According to r²SCAN, PdRhZr in Cm has a reflectance at 450 nm of 51 %, a reflectance at 550 nm of 51 %, a reflectance at 633 nm of 54 % and a reflectance at 650 nm of 54 %.

At the r2SCAN shifted to the HSE06 gap level, La2CdPdO6 in P21/c shows a principal index of refraction at λ = 589 nm with vibration direction 51° from c of 2.49, a 589 nm refractive index along an indicatrix axis inclined at 16° to a of 2.53 and a real part of the refractive index for E ∥ b at 589 nm of 2.55.

At the r²SCAN level, ScKSiSe₄ in P2₁/m shows a bandgap (r2SCAN, SOC not included) of 1.69 eV.

According to r²SCAN, SnRh₉Hf₂ in P4/mmm has a wavelength of the dip in R(λ) of 510 nm and a R at the reflectance dip of 51 %.

According to r²SCAN, CaNi2SiAs in I4mm has a L* of 67, a redness (a*) of 1, a CIELAB b* (+ yellow, − blue) of -5 and a C*_ab of 6.

According to r2SCAN+U, MgCr₃S₆O₂₄ in P1 has an average volume per atom of 12.8 A^3/atom.

At the r2SCAN+U level, MnF₂ in Pa3̄ shows a VB1–VB2 splitting in the spin channel of the VBM of 0.19 eV.

According to r2SCAN+U, PtNiBi₂O₆ in R3 has an energy above the convex hull of 49 meV per atom, a ρ_calc of 10.15 g/cm3 and a spin-orbit-corrected formation energy per atom of -1.054 eV per atom.

At the r²SCAN level, CuRh₂MgY₄ in P4/mmm shows a Re ε_r at 633 nm wavelength of 0.14 and an ε″(633 nm) of 8.0.

At the r²SCAN level, Re₂PbO₆ in R3̄m (remark: metallic, and in good metals electrons carry most of the heat) shows a bulk/shear modulus ratio of 1.74, a longitudinal acoustic velocity of 4.71 km/s, a transverse sound velocity of 2.69 km/s, an average sound velocity of 2.98 km/s, a Debye characteristic temperature of 378 K and a minimum lattice thermal conductivity of 1.0 W/m·K.

According to r²SCAN, MnTiZr in Imma has a N_4d(E_F) of Zr in states/(eV·Zr atom) of 0.62, a N_3d(E_F) of Ti in states/(eV·Ti atom) of 1.13 and a N_3d(E_F) of Mn in states/(eV·Mn atom) of 0.82.

According to r²SCAN, AlAgSe₂ in P3m1 has a principal component of the electric field gradient at the silver site of -9.06 ×10²¹ V/m², a η_Q(Ag) of 0.00, a principal component of the electric field gradient at the aluminum site of 0.137 ×10²¹ V/m², a η_Q(Al) of 0.00, a size of the Al NMR quadrupolar coupling C_Q of 0.486 MHz and a highest ν_NQR(Al) of 0.146 MHz.